Ta (Im$\bar{3}$m, cubic), N$_{i}$, NH$_{3}$ and H$_{2}$ partial pressures of 1 bar each, compound formation neglected
functional: PBEsol on rescaled r²SCAN geometries
remark: the same calculation in r2SCAN missed its lab check on heats of solution; beyond the dilute limit, so only a formal value
log10 of the nitrogen solubility (atoms per host atom) at 100 °C: 26.7
log10 of the nitrogen solubility (atoms per host atom) at 400 °C: 15.5
log10 of the nitrogen solubility (atoms per host atom) at 800 °C: 10.6

otherwise H-passivated Si(001)-(2×1) surface, band of the Si-Si stretch of SiH2 bonded to two Si (mixed with the Si-Si stretch of SiH3 bonded to Si; one mode per cell) at the reacting site after the step Si2H6(g) → Si2H5* + H* (at the two atoms of one dimer (bare Si and bare Si)), 2.4 nm² surface cell
functional: r²SCAN+rVV10
remark: the product may have lower forms
harmonic frequency: 472 cm⁻¹

surface reaction SiH$_{3}$Cl(ads) → SiH$_{2}$Cl(ads) + H(ads) on NiSi(111) (Ni/Si termination, Ni precoverage 7.8 nm⁻²), supercell area of 1.16 nm²
functional: harmonic transition-state theory on optB88-vdW//rev-vdW-DF2
remark: the same calculation in rev-vdW-DF2 missed its lab check on clean surfaces' barriers; an adsorbed state may be short-lived; the saddle is mainly another motion than the bond's breaking
300 °C reverse rate constant per site at unit coverages, log10(k/s⁻¹): 4.6

WO$_{2}$Cl$_{2}$/CH$_{3}$OH thermal ALD process for W on W(110), doses: 10 Pa for 2 s then 100 Pa for 10 s, with 5 s purges
functional: a mean-field microkinetic model on optB88-vdW//rev-vdW-DF2 (worse than guessing on published processes)
remark: this model missed its lab check; saturation is unsure, as dense layers rebuild the surface; no growth of W; that may be false, as this functional puts deposition too far uphill
net W growth per cycle at 100 °C: 0.00 atoms/nm²
net W growth per cycle at 200 °C: 0.00 atoms/nm²
net W growth per cycle at 300 °C: 0.00 atoms/nm²
net W growth per cycle at 400 °C: 0.00 atoms/nm²

β-ZrF4(-111), reaction ZrBr3* + F* + HBr(g) → ZrBr4* + HF(g) at a top Zr atom (originally bonded to 6 F), 1.80 nm² cell
functional: HSE06-D3(BJ)//r²SCAN+rVV10
remark: not checked against measurements; a state may be metastable
reaction energy of the ligand uptake step: 0.75 eV

wurtzite BeO (P63mc), B on Be's site next to B on Be's site, charge 0, C1 symmetry, local vibrational mode: the 2nd highest of 2, shared by the defect's B and B
functional: RPBE at r²SCAN's lattice
remark: its lab check passed, but had no case like this; may lie within the host's longitudinal optical band
harmonic vibrational frequency: 1082 cm⁻¹

adsorbate-free Ir(111), surface Ir atom (bonded to 9 Ir, and to Ti of the adsorbate; 0.1 Å above the adsorbate-free surface's top heavy atom) beside the adsorbed product of the step TiCl4 → TiCl3* + Cl*, adsorption density 0.98 nm⁻²
functional: r²SCAN+rVV10
remark: the product may have lower forms
d$_{min}$(Ir–Ir): 2.64 Å
largest bonded Ir–Ir distance: 2.80 Å
distance from surface Ir to the bonded Ti atom of the adsorbate: 2.36 Å

CHCHCHC surface species on tetragonal MoSi$_{2}$(110) with Mo and Si in the outermost layer
functional: rev-vdW-DF2
net atoms-in-molecules (AIM) charge of the adsorbate: -2.54 e
Δφ on adsorption at 1.25 nm² per adsorbate: -0.24 eV
highest harmonic vibrational frequency of the adsorbate: 3042 cm⁻¹

amorphous-phase GeSe, reaction Ge-Ge + HF → Ge-F + H-Ge of one molecule with one Ge-Ge bond, at the bond with the most stable TS found
functional: r²SCAN on r²SCAN+rVV10 geometries
remark: barely checked against measurements; a learned potential made the glass; probably about 0.2 eV too low, to judge by coupled cluster on molecules
energy barrier relative to the most stable pre-reaction complex at the bond: 0.70 eV

amorphous oxide of In and Zn in the atomic ratio 1:3, O atom (bonded to 1 In and 3 Zn; 3.36 Å from the defect) at an O vacancy (charge 0; the missing O was bonded to 4 Zn; nearest metals Zn at 1.2 Å, Zn at 1.5 Å, Zn at 2.6 Å, Zn at 3.0 Å and Zn at 3.0 Å)
functional: r²SCAN
remark: not checked against measurements; a learned potential made the glass; it may ionize in a larger cell; includes a lasting rearrangement of the glass; with the core hole its sign may differ
O 1s binding energy shift in the initial-state approximation, relative to the O mean in the pristine film: 0.01 eV
defect-induced initial-state shift in the O 1s binding energy of the same atom: 0.01 eV

Mo(NH$_{3}$)(PF$_{3}$)$_{3}$* dissociation to Mo(NH$_{3}$)(PF$_{3}$)$_{2}$* + PF$_{3}$* on β-Mo$_{2}$N(001) (Mo/N termination)
functional: optB88-vdW//rev-vdW-DF2
remark: the same calculation in rev-vdW-DF2 missed its lab check; a lower path, on which other bonds change too, may exist; only an estimate, as no saddle converged
activation energy from the adsorbed reactant: 0.48 eV

dimerized Si$_{0.5}$Ge$_{0.5}$(100) (2×1) with one H at each end of every dimer, after O adsorption at an areal density of 6.5 atoms per nm², removal of one surface atom as GeO(g), 1.23 nm² supercell
functional: rev-vdW-DF2//r²SCAN+rVV10
remark: not checked against measurements; a rebuilt layer, which a real surface needn't reach; an upper bound; one random arrangement of the alloy
minimum removal energy over the sites sampled, any ligands coming from the surface: 4.67 eV

amorphous In-Ga-Zn oxide (In:Ga:Zn = 1:4:1), O atom (neighbours Ga at 1.84 Å (which has 4 O), Zn at 1.98 Å (4 O), Zn at 2.09 Å (4 O), Zn at 2.16 Å (4 O)), defect-free, quenched sample 8, 1 eV broadening, energy scale calibrated to ZnO's measured peak
functional: r²SCAN with half a core hole
remark: such values missed their lab check; a learned potential made the glass
O K-edge absorption threshold (taken at a cross-section of 0.25 Mb): 532.48 eV
O K-edge XAS centroid (528–548 eV): 538.81 eV
photon energy of the 1st of 3 absorption maxima at the oxygen K edge: 535.3 eV
E$_{peak}$ (O K-edge XAS, 2nd of 3 peaks): 538.8 eV
hν at O K-edge XAS peak 3 of 3: 545.0 eV

HfO$_{2}$/SiO$_{2}$/Si(001), added F atom (bonded to 1 Si at 1.60 Å; 0.8 Å into the amorphous SiO2 from the Si/SiO2 interface at the channel's lower face) at a Si dangling bond (backed by two Si and one O) with added F (charge 0; 0.1 Å into the amorphous SiO2 from the Si/SiO2 interface at the channel's lower face) in a stack
functional: HSE06 ΔSCF
remark: atoms' shifts narrowly missed their lab check; one small model of the interface
F 1s BE (vs. Si VBM, calibrated to one measured peak): 685.35 eV

($\bar{1}$11)-oriented monoclinic ZrO$_{2}$ after surface hydroxylation (4.5 × 10¹⁴ OH/cm² in bridging sites), F atom (bonded to Cl) of intact adsorbed ClF3, adsorption density 0.75 nm⁻²
functional: HSE06 ΔSCF on r²SCAN+rVV10 geometries
remark: not checked against measurements; at best metastable, as a reacted form is lower; less sure, as electrons probably drifted into a level that the hole pulls down
F 1s CLS (ref. F bonded to Cl in ClF$_{3}$ gas, heavy-neighbour distance 1.61 Å): -6.32 eV

amorphous Ga-Zn oxide (Ga:Zn = 5:1), Ga atom (bonded to 4 O; 3.91 Å from the defect) at interstitial H (charge +1; as a hydroxyl; nearest metals Ga at 2.3 Å, Ga at 2.4 Å, Ga at 2.6 Å, Zn at 2.6 Å and Ga at 3.1 Å)
functional: LAK on r²SCAN geometries
remark: such values missed their lab check; a learned potential made the glass
⁷¹Ga QCC (C_Q): -18.2 MHz

diffusion of F along the (20$\bar{2}$1)[1$\bar{2}$10] symmetric tilt GB in hcp Ru
functional: RPBE
remark: the same calculation in r2SCAN missed its lab check
migration energy of the F–vacancy pair on Ru sites along [1$\bar{2}$10]: 1.50 eV
migration energy of the F–vacancy pair on Ru sites along [10$\bar{1}$$\bar{4}$]: 3.43 eV
E$_{m}$(F_i) along [1$\bar{2}$10]: 0.59 eV
E$_{m}$(F_i) along [10$\bar{1}$$\bar{4}$]: 2.17 eV

near-interfacial B_Si defect with H incorporated in HfO$_{2}$-on-Si(001), 0.0 Å deep in a-HfO$_{2}$ from interface 1 (top (001) surface of Si)
functional: HSE06
remark: one site in one model; one charge is only metastable; the passivant doesn't stay bonded at the defect; this method missed its lab check
E(0/-1) − E$_{V}$, with E$_{V}$ of Si: 2.20 eV
E(0/-2) − E$_{V}$, with E$_{V}$ of Si: 1.27 eV

reaction cyclo[C(CH$_{3}$)(SiH$_{3}$)CHCHCHCH]* → cyclo[C(CH$_{3}$)(SiH$_{2}$)CHCHCHCH]* + H* on Si-terminated HfSi(210) (axes b < c < a)
functional: harmonic transition-state theory on r²SCAN+rVV10//rev-vdW-DF2
remark: the same calculation in rev-vdW-DF2 missed its lab check on barriers
log10(k$_{1}$/s⁻¹), forward step, T = 200 °C: 11.4
log10(k$_{1}$/s⁻¹), forward step, T = 300 °C: 11.5
log10(k$_{1}$/s⁻¹), forward step, T = 400 °C: 11.7
300 °C reverse rate constant per site at unit coverages, log10(k/s⁻¹): 12.7
base-10 logarithm of the reactive sticking coefficient at 300 °C: 0.0

zinc-blende GaAs (F$\bar{4}$3m, cubic), P$_{i}$, defect charge -1, concentration 1e20 cm⁻³, carrier-phonon scattering not included
functional: r²SCAN + T-matrix and Boltzmann transport
remark: this method missed its lab check on dopants that give free carriers; the defect's scattering is probably a little low
avg. phonon-defect relaxation rate 1/τ$_{def}$ (f = 0.5 THz): 0.18 ns⁻¹
avg. phonon-defect relaxation rate 1/τ$_{def}$ (f = 1 THz): 5.2 ns⁻¹
avg. phonon-defect relaxation rate 1/τ$_{def}$ (f = 1.5 THz): 83 ns⁻¹
avg. phonon-defect relaxation rate 1/τ$_{def}$ (f = 2 THz): 96 ns⁻¹
avg. phonon-defect relaxation rate 1/τ$_{def}$ (f = 3 THz): 63 ns⁻¹
avg. phonon-defect relaxation rate 1/τ$_{def}$ (f = 4 THz): 35 ns⁻¹

Cu interface diffusion at the Ir(111) ∥ α-quartz SiO$_{2}$(0001) CSL interface (O-terminated), periodic interface cell with 13:4 surface cells, 13.9° between the lattices, SiO$_{2}$ strain -0.4% × -0.4%
functional: r²SCAN
remark: this method missed its lab check; an idealized interface
Q ∥ [$\bar{1}$01] (incl. any defect formation): 0.95 eV
Q ∥ [1$\bar{2}$1] (incl. any defect formation): 0.95 eV
activation energy in the easiest direction minus the bulk value: -3.07 eV
effective boundary activation energy with segregation, Q$_{gb}$ + E$_{seg}$, minus the bulk activation energy (lowest-Q direction): -4.07 eV

P42/nmc tetragonal Hf$_{0.5}$Zr$_{0.5}$O$_{2}$ containing 6.25% barium and 6.25% tungsten on the metal sites, zero pressure, one Hf$_{14}$Zr$_{14}$Ba$_{2}$W$_{2}$O$_{64}$ SQS
functional: HSE06
remark: not checked against measurements; the tetragonal cell is distorted, and is tetragonal only on average
computed energy gap (counting any defect levels): 4.42 eV

amorphous oxide of In and Zn in the atomic ratio 1:5, O atom (bonded to 4 Zn; 3.33 Å from the defect) (the higher in coupling of 2 such) at an O vacancy (charge 0; the missing O was bonded to 1 In and 3 Zn; nearest metals Zn at 1.7 Å, Zn at 1.7 Å, Zn at 1.7 Å, In at 2.5 Å and In at 3.4 Å)
functional: LAK on r²SCAN geometries
remark: such values missed their lab check; a learned potential made the glass; the sign means little, as η is near 1
C_Q (e²qQ/h) of ¹⁷O: 1.65 MHz

SiCl4 adsorbed on Si-terminated PtSi(011) (axes b < a < c) precovered with 3.8 PF3 per nm², supercell area of 1.58 nm²
functional: optB88-vdW//rev-vdW-DF2
remark: the same calculation in rev-vdW-DF2 missed its lab check on clean surfaces; the layer has a lower arrangement that the search missed
adsorption energy (negative values indicate binding): -0.53 eV
adsorption energy penalty vs. the clean surface (positive = weaker binding): -0.02 eV

Ni_i in amorphous GeO$_{2}$, q = +1, E$_{F}$ = E$_{g}$/2 above the VBM, average of the lowest-energy sites of all cells
functional: PBEsol on r²SCAN geometries
remark: not checked against measurements; a learned potential made the glass
E$_{sol}$ (ref. bulk Ni): 1.04 eV
solution energy relative to a free Ni atom: -4.42 eV

cristobalite-like GeSe$_{2}$ (I$\bar{4}$2d, tetragonal), Pt$_{Ge}$
functional: DD-RSH-CAM
remark: spin-orbit coupling matters here, and is left out; less sure for a partly filled d or f shell; a charge may not be stable
(-3/-4) CTL above the VBM: 2.78 eV
(-3/-4) CTL below the CBM: 0.08 eV

amorphous oxide of In and Zn in the atomic ratio 5:1, H atom (of a hydroxyl; nearest O at 0.983 and 1.95 Å; its O has In at 2.15 Å (which has 5 O), In at 2.23 Å (5 O), In at 2.44 Å (6 O)) at interstitial H (charge +1; as a hydroxyl; nearest metals In at 2.6 Å, In at 2.8 Å, In at 2.9 Å, In at 2.9 Å and In at 3.1 Å)
functional: HSE06 on r²SCAN geometries
remark: such values missed their lab check, which had only other elements; a learned potential made the glass
nuclear quadrupole coupling constant C_Q of ²H: 0.245 MHz
η (EFG): 0.03

amorphous phase of In-Ga-Zn-O with 1:1:2 cation stoichiometry, In atom (neighbours O at 2.11, 2.12, 2.14, 2.18, 2.19 and 2.30 Å; nearest metal In at 3.08 Å), melt-quench model no. 7, without defects
functional: r²SCAN
remark: not checked against measurements; a learned potential made the glass
In 1s binding energy shift in the initial-state approximation, relative to the In mean in the pristine film: -0.49 eV

amorphous oxide of Ga and Zn in the atomic ratio 1:2, H atom (neighbours Zn at 1.61 Å (which has 3 O), Zn at 1.62 Å (3 O); nearest O at 2.69 and 2.83 Å) at interstitial H (charge -1; as H on metal; nearest metals Zn at 1.6 Å, Zn at 1.6 Å, Ga at 3.0 Å, Zn at 3.5 Å and Zn at 3.6 Å)
functional: r²SCAN
remark: such values missed their lab check, which had only other elements; a learned potential made the glass; usually not the lowest form at this charge; includes a lasting rearrangement of the glass
nuclear quadrupole coupling constant C_Q of ²H: 0.083 MHz
η (EFG): 0.33

h-BN (P63/mmc), N on B's site, net spin 1 μB at charge +1 and 0 μB at charge 0
functional: HISS
generalized coordinate change ΔQ, charge states +1/0: 1.71 amu^½ Å
maximum displacement of any atom between the q = +1 and q = 0 geometries: 0.39 Å

clean (100)-oriented TiN surface, N atom (in C6H18N3Zr; bonded to 2 C and Zr) of the adsorbed product of the step Zr(NMe2)4 → Zr(NMe2)3* + NMe2*, adsorption density 0.86 nm⁻²
functional: PBEsol ΔSCF on r²SCAN+rVV10 geometries
remark: not checked against measurements; the program warned about the relaxation's electronic state; the product may have lower forms; the hole is probably overscreened in this small cell
N 1s XPS chemical shift vs. N bonded to 2 C and Zr in gas-phase Zr[N(CH3)2]4 (adsorbate-free surface work function added): -1.10 eV

amorphous oxide of In and Zn in the atomic ratio 1:2, O atom (bonded to 1 In and 3 Zn; 2.96 Å from the defect) at an O vacancy with one H 2.6 Å away (charge -1; as H on metal; the missing O was bonded to 2 In and 1 Zn; the metals nearest to the vacant site are Zn at 1.7 Å, In at 1.7 Å, In at 1.9 Å, In at 3.2 Å and Zn at 3.7 Å)
functional: LAK on r²SCAN geometries
remark: such values missed their lab check; a learned potential made the glass; metals trap two of the electrons, and in HSE06 such forms are almost never as stable as charge +1
C_Q (e²qQ/h) of ¹⁷O: -2.58 MHz